| crystal | system | method | remark | result |
|---|---|---|---|---|
| amorphous phase of In-Ga-Zn-O with 2:3:1 cation stoichiometry | O atom (bonded to 1 In, 2 Ga and 1 Zn; 2.75 Å from the defect) at an O vacancy with one H 2.9 Å away (charge -1; as H on metal; the missing O was bonded to 1 In and 2 Ga; the metals nearest to the vacant site are Ga at 1.4 Å, Ga at 1.6 Å, In at 2.2 Å, Ga at 2.8 Å and Ga at 3.5 Å) | DFT (r2SCAN) | such values missed their lab check; a learned potential made the glass; metals trap two of the electrons, and in HSE06 such forms are almost never as stable as charge +1 | electric quadrupole coupling constant C_Q of the O-17 nucleus -3.11 MHz; quadrupole asymmetry parameter η 0.89 |
| non-crystalline Ga-Zn oxide of metal composition Ga:Zn = 5:1 | O atom (bonded to 3 Ga; 3.29 Å from the defect) at interstitial H (charge +1; as a hydroxyl; nearest metals Ga at 2.3 Å, Ga at 2.4 Å, Ga at 2.5 Å, Ga at 2.6 Å and Ga at 3.4 Å) | HSE06 on r2SCAN geometries | such values missed their lab check; a learned potential made the glass; includes a lasting rearrangement of the glass | electric quadrupole coupling constant C_Q of the O-17 nucleus 6.86 MHz |
| non-crystalline Ga-Zn oxide of metal composition Ga:Zn = 2:1 | O atom (bonded to 2 Ga and 1 Zn at 1.82 to 2.00 Å), defect-free, melt-quenched sample 6 | DFT (r2SCAN) | such values missed their lab check; a learned potential made the glass | electric quadrupole coupling constant C_Q of the O-17 nucleus 5.37 MHz; quadrupole asymmetry parameter η 0.83 |
| amorphous In-Ga oxide (In:Ga = 1:5) | O atom (neighbours Ga at 1.86 Å (which has 4 O), Ga at 1.92 Å (3 O), Ga at 1.98 Å (5 O); 2.4 Å from the defect) at an O vacancy (charge 0; the missing O was bonded to 1 In and 2 Ga; nearest metals In at 1.4 Å, Ga at 1.5 Å, Ga at 2.5 Å, In at 3.4 Å and Ga at 3.6 Å) | DFT (r2SCAN) | such values missed their lab check; a learned potential made the glass | electric quadrupole coupling constant C_Q of the O-17 nucleus 5.87 MHz; quadrupole asymmetry parameter η 0.42 |
| amorphous phase of In-Ga-Zn-O with 1:4:1 cation stoichiometry | O atom (bonded to 3 Ga and 1 Zn; 2.50 Å from the defect) at an O vacancy holding one H (charge -1; as H on metal; the missing O was bonded to 2 Ga; nearest metals Ga at 1.9 Å, Ga at 2.3 Å, Zn at 2.6 Å, Ga at 2.9 Å and Zn at 3.0 Å) | DFT (r2SCAN) | such values missed their lab check; a learned potential made the glass; metals trap two of the electrons, and in HSE06 such forms are almost never as stable as charge +1 | electric quadrupole coupling constant C_Q of the O-17 nucleus 1.98 MHz; quadrupole asymmetry parameter η 0.69 |
| amorphous In-Zn oxide (In:Zn = 1:1) | O atom (bonded to 2 In and 2 Zn; 3.79 Å from the defect) at an O vacancy with one H 3.4 Å away (charge -1; as H on metal; the missing O was bonded to 3 In and 1 Zn; the metals nearest to the vacant site are Zn at 1.6 Å, In at 1.9 Å, In at 1.9 Å, In at 2.8 Å and In at 3.4 Å) | HSE06 on r2SCAN geometries | such values missed their lab check; a learned potential made the glass; it may ionize in a larger cell; metals trap two of the electrons, and in HSE06 such forms are almost never as stable as charge +1 | electric quadrupole coupling constant C_Q of the O-17 nucleus 4.93 MHz |
| amorphous In-Zn oxide (In:Zn = 5:1) | O atom (bonded to 2 In and 1 Zn; to 2 In and 2 Zn without the defect; 2.81 Å from the defect) at interstitial H (charge -1; as a hydroxyl; nearest metals In at 2.4 Å, In at 2.7 Å, In at 2.8 Å, In at 2.8 Å and Zn at 3.2 Å) | LAK on r2SCAN geometries | such values missed their lab check; a learned potential made the glass; it may ionize in a larger cell; metals trap two of the electrons, and in HSE06 such forms are almost never as stable as charge +1; includes a lasting rearrangement of the glass | electric quadrupole coupling constant C_Q of the O-17 nucleus 3.15 MHz |
| amorphous phase of InGaZnO4 (270 K/ps quench) | O atom (bonded to 2 In and 1 Ga; 3.42 Å from the defect) at interstitial H (charge +1; as a hydroxyl; nearest metals Zn at 2.6 Å, In at 2.6 Å, In at 2.7 Å, Zn at 2.9 Å and Ga at 3.2 Å) | LAK on r2SCAN geometries | such values missed their lab check; a learned potential made the glass; includes a lasting rearrangement of the glass | electric quadrupole coupling constant C_Q of the O-17 nucleus 5.11 MHz |
| non-crystalline Ga-Zn oxide of metal composition Ga:Zn = 1:1 | O atom (bonded to 1 Ga and 2 Zn; 3.52 Å from the defect) at interstitial H (charge +1; as a hydroxyl; nearest metals Ga at 2.4 Å, Zn at 2.7 Å, Ga at 2.8 Å, Zn at 2.8 Å and Ga at 3.4 Å) | DFT (r2SCAN) | such values missed their lab check; a learned potential made the glass; the sign means little, as η is near 1 | electric quadrupole coupling constant C_Q of the O-17 nucleus 3.83 MHz; quadrupole asymmetry parameter η 0.93 |
| non-crystalline Ga-Zn oxide of metal composition Ga:Zn = 1:2 | O atom (bonded to 1 Ga and 2 Zn at 1.80 to 1.97 Å), defect-free, melt-quenched sample 7 | DFT (r2SCAN) | such values missed their lab check; a learned potential made the glass | electric quadrupole coupling constant C_Q of the O-17 nucleus 4.13 MHz; quadrupole asymmetry parameter η 0.26 |
| amorphous In-Ga-Zn oxide (In:Ga:Zn = 3:2:1) | O atom (bonded to 3 In and 1 Ga; 2.98 Å from the defect) at an O vacancy (charge +2; the missing O was bonded to 3 In and 1 Ga; nearest metals In at 2.3 Å, In at 2.4 Å, Ga at 2.4 Å, In at 2.5 Å and Ga at 3.7 Å) | DFT (r2SCAN) | such values missed their lab check; a learned potential made the glass | electric quadrupole coupling constant C_Q of the O-17 nucleus -1.84 MHz; quadrupole asymmetry parameter η 0.42 |
| non-crystalline In-Ga oxide of metal composition In:Ga = 1:2 | O atom (bonded to 2 In and 1 Ga; 3.39 Å from the defect) at interstitial H (charge -1; as a hydroxyl; nearest metals Ga at 2.4 Å, Ga at 2.5 Å, Ga at 2.6 Å, Ga at 2.6 Å and In at 2.8 Å) | LAK on r2SCAN geometries | such values missed their lab check; a learned potential made the glass; metals trap two of the electrons, and in HSE06 such forms are almost never as stable as charge +1; includes a lasting rearrangement of the glass | electric quadrupole coupling constant C_Q of the O-17 nucleus 3.25 MHz |
| amorphous In-Ga-Zn oxide (In:Ga:Zn = 5:1:6) | O atom (bonded to 3 In; 3.77 Å from the defect) at interstitial H (charge +1; as a hydroxyl; nearest metals Ga at 2.4 Å, In at 2.6 Å, Zn at 2.9 Å, In at 3.1 Å and In at 3.2 Å) | HSE06 on r2SCAN geometries | such values missed their lab check; a learned potential made the glass | electric quadrupole coupling constant C_Q of the O-17 nucleus 5.79 MHz |
| non-crystalline In-Ga oxide of metal composition In:Ga = 2:1 | O atom (bonded to 2 In and 1 Ga; 3.08 Å from the defect) at an O vacancy (charge +2; the missing O was bonded to 2 In and 1 Ga; nearest metals Ga at 2.6 Å, In at 2.6 Å, In at 2.8 Å, In at 3.2 Å and In at 3.4 Å) | LAK on r2SCAN geometries | such values missed their lab check; a learned potential made the glass; includes a lasting rearrangement of the glass | electric quadrupole coupling constant C_Q of the O-17 nucleus 5.55 MHz |